We ran r2SCAN on HSE06 geometries on a nearest-neighbor Zn_Ga–In_Ga pair in β-Ga2O3 (charge 0, spin 1/2, on the Ga site with 4 O at a mean 1.84 Å and the Ga site with 6 O at a mean 2.00 Å, about Cs symmetry, nucleus: Ga with 6 O at 1.92 to 2.08 Å, 2.05 Å from the atom with the most spin, mean of 2 alike) and found that its ⁶⁹Ga nuclear quadrupole coupling eQV_zz/h is 12.9 MHz and its local spin population from Voronoi analysis is -0.007 electrons.
When Al on Si's site next to N on O's site in Si2N2O (space group Cmc21) (charge 0, spin 1, about C1 symmetry, nucleus: N with 1 Si at 1.75 Å and 1 Al at 1.88 Å, part of the defect and with the most spin) is calculated with HSE, the ¹⁴N HFC principal value Aii (lowest in magnitude) is -21.5 MHz, the principal component of A(¹⁴N) with the second-largest magnitude is 39.6 MHz, the principal ¹⁴N hyperfine coupling constant of largest magnitude is 40.8 MHz and the core-polarization correction to the ¹⁴N Fermi-contact hyperfine coupling is -40.4 MHz.
When the band of the C-C stretch of C bonded to three C and Ru (mixed with the antisymmetric deformation of CH3 bonded to C; one mode per cell) at the reacting site after the step Ru(dmbd)(CO)3 → Ru(dmbd)(CO)2* + CO* (dmbd = 2,3-dimethylbutadiene) on uncovered (110) face of molybdenum (cell area 1.1 nm²) is calculated with GGA-PBEsol (remark: the product may have lower forms), the d_avg of the bonds involved in the stretching mode is 1.437 Å.
We ran RPBE//rev-vdW-DF2 on the surface step AlCl3* + CuCl* → AlCl4* + Cu* on the Al/Cu-terminated (101) surface of θ-CuAl2 (remark: this method puts whole depositions too far uphill) and found that its reaction energy with each species adsorbed separately is 0.30 eV.